DFT results

At the PET-OMAD-S (machine-learned potential) level, V5S4 in I4/m (+0.5% uniaxial strain along [001]) shows an E_strain of 0.259 meV atom⁻¹ and a σ (uniaxial, tension positive) of 1.241 GPa.